DFT results

Crystal & Space group & Method & Remark & ΔH$_{mix}$ relative to TiCo (Cmcm) and TiNi (Cmcm) [meV atom⁻¹] \\
\hline
Ti$_2$CoNi & Amm2 & optB88-vdW & doubtful: it includes the strain energy of another functional's geometry & 12.18 \\